compound  functional  remark  result
R-3m MgAl2Se4(0001) grown on P63mc CdBr2(0001) [4H polytype]  r²SCAN+rVV10  -  work of separation W_sep 0.22 J/m2; minimum distance across the interface d_min 3.93 angstrom; interface dipole (ID) 0.08 eV
Pm-3m RuAl(110) on Ia-3d Gd3Ga5O12(110)  r²SCAN+rVV10 with HSE06 band edges  this method failed a lab check: a barrier's change between two metals on one substrate; 4f levels left out  E_c − E_F at the interface 1.38 eV; E_F − E_v at the interface 3.82 eV
Rh/c-BN(110) interface  DFT (r2SCAN)  -  γ_int 3.83 J/m2
tetragonal zirconia-type HfO2(101)–Ru(0001) interface  r²SCAN+rVV10 with HSE06 band edges  -  E_c − E_F at the interface 2.39 eV
I4/mmm SrO2(001) on a Fm-3m PbSe(100) substrate  r²SCAN+rVV10 with HSE06 band edges  -  valence band offset of SrO2 with respect to PbSe -1.63 eV
Fm-3m Pd(100) grown on I4/mcm Fe2B(101)  r²SCAN+rVV10  -  work of separation W_sep 4.08 J/m2; minimum distance across the interface d_min 2.13 angstrom; Φ(Pd) − Φ(Fe2B) 0.97 eV
Pm-3n V3Sb(110) grown on P-4m2 Ga2AsP(100) [zincblende (110)]  r²SCAN+rVV10  -  minimum distance across the interface d_min 2.31 angstrom; interface dipole (ID) -1.11 eV
Fd-3m LiGa(110) on C2 Ni5Ge3(100)  r²SCAN+rVV10  -  work of separation W_sep 2.47 J/m2; minimum distance across the interface d_min 2.29 angstrom; Φ(LiGa) − Φ(Ni5Ge3) -0.83 eV
P63/mmc Co(0001) on top of P42/nmc HfO2(101)  r²SCAN+rVV10 with HSE06 band edges  this method failed a lab check: a barrier's change between two metals on one substrate  E_c − E_F at the interface 2.63 eV; E_F − E_v at the interface 3.68 eV
Ca/AlGaSb2(001) interface  DFT (r2SCAN)  -  γ_int -2.60 J/m2
P42/mnm MnF2(100) on a R-3m RbLuSe2(10-11) substrate  r²SCAN+rVV10 with HSE06 band edges  -  valence band offset of MnF2 with respect to RbLuSe2 -1.70 eV; conduction band offset of MnF2 with respect to RbLuSe2 0.46 eV
amorphous Nb0.9Ga0.1O2.4 on GaN  r²SCAN with hybrid band edges  a learned potential made the glass  valence band offset (barrier for holes) 1.359 eV
P63/mmc Ti2AlN(10-10) on P63/mmc Ti2GaC(10-10)  r²SCAN+rVV10  -  work of separation W_sep 4.43 J/m2; minimum distance across the interface d_min 2.07 angstrom; Φ(Ti2AlN) − Φ(Ti2GaC) -0.04 eV
Ge/ZnS0.4375Te0.5625 on Ge(110)  HSE06+SOC  -  valence band offset of Ge with respect to ZnS0.4375Te0.5625 0.940 eV; computed band gap E_g of Ge 0.716 eV; computed band gap E_g of ZnS0.4375Te0.5625 2.045 eV
monolayer GeSe on NiTe2  r²SCAN+rVV10 with HSE06 band edges  this method failed a lab check: a barrier's change between two contacts, against spectra  E_c − E_F at the interface 1.21 eV; E_F − E_v at the interface 0.66 eV
BaSnO3/BaZrO3 heterojunction, coherently strained to (001)-oriented BaZrO3  a dielectric-dependent hybrid+SOC  -  valence band offset of BaSnO3 with respect to BaZrO3 -0.091 eV; computed band gap E_g of BaSnO3 2.642 eV; computed band gap E_g of BaZrO3 5.163 eV
YPt3 on H-terminated diamond(110)  DFT (r2SCAN)  -  γ_int 0.43 J/m2
film of Bi3Ni on a-SiO2  DFT (r2SCAN)  a learned potential made the glass  effective gate work function φ_m,eff 4.115 eV; vacuum work function of the electrode cleaved from the insulator 4.009 eV; unrelaxed W_ad 0.068 J/m2
Nb3Au2 on ZnO(10-10)  r²SCAN with HSE06 band edges  this method failed its lab check  E_c − E_F at the interface -0.06 eV; E_F − E_v at the interface 2.56 eV
PdSi/Si(110) interface, with S segregation  r²SCAN with HSE06 band edges  this method failed its lab check  E_c − E_F at the interface 0.39 eV; E_F − E_v at the interface 0.73 eV
TaSi2/N-terminated diamond(001) interface  DFT (r2SCAN)  -  γ_int 3.62 J/m2
tetragonal zirconia-type HfO2(001)–Ir(111) interface  r²SCAN+rVV10  -  interfacial separation 2.01 angstrom
BiLuO3/Ba0.5Sr0.5HfO3 on Ba0.5Sr0.5HfO3(001)  a dielectric-dependent hybrid+SOC  -  valence band offset of BiLuO3 with respect to Ba0.5Sr0.5HfO3 1.203 eV; computed band gap E_g of BiLuO3 3.547 eV; computed band gap E_g of Ba0.5Sr0.5HfO3 6.000 eV
a-Mg0.7Hf0.3O1.3/GaN interface  DFT (r2SCAN)  a learned potential made the glass  density ρ of the insulating film 5.459 g/cm³; electronic contribution to the insulator's dielectric constant 3.300
O in Au at 550 K  DFT (r2SCAN)  -  grain boundary segregation free energy -0.515 eV; segregation energy at the most favourable site -0.708 eV; volume change per solute atom 15.375 Å³
HgxMg1−xTe (x = 0.25)/InSb heterojunction, coherently strained to (110)-oriented Hg0.25Mg0.75Te  HSE06+SOC  this method failed a lab check: barrier for electrons  conduction band offset of InSb with respect to Hg0.25Mg0.75Te -0.541 eV
β-AlInxGa1−xO3 (x = 0.5)/β-(AlxGa1−x)2O3 (x = 0.375) heterojunction, coherently strained to (010)-oriented β-Al0.75Ga1.25O3  a dielectric-dependent hybrid+SOC  -  conduction band offset of β-Al0.75Ga1.25O3 with respect to β-AlIn0.5Ga0.5O3 0.892 eV; computed band gap E_g of β-AlIn0.5Ga0.5O3 5.191 eV; computed band gap E_g of β-Al0.75Ga1.25O3 5.973 eV
F-43m GaSb(110) on a F-43m CuI(110) substrate  hybrid DFT (HSE06)  not checked against measurements  valence band offset of GaSb with respect to CuI 0.82 eV; conduction band offset of GaSb with respect to CuI -1.08 eV
TiN(001) on MgAl2O4(001) (spinel structure)  r²SCAN+rVV10 with HSE06 band edges  -  E_c − E_F at the interface 2.07 eV
Fm-3m PtIn2(110) grown on Fm-3m LaTe(100)  r²SCAN+rVV10  -  work of separation W_sep 1.32 J/m2; minimum distance across the interface d_min 2.89 angstrom; Φ(PtIn2) − Φ(LaTe) 1.67 eV
ML ZrS2 supported on Fe(110)  r²SCAN+rVV10 with HSE06 band edges  this method failed a lab check: a barrier's change between two contacts, against spectra  E_c − E_F at the interface 0.475 eV; E_F − E_v at the interface 1.511 eV
amorphous SrO on GaN  dielectric-dependent PBE0  a learned potential made the glass  computed insulator band gap 4.125 eV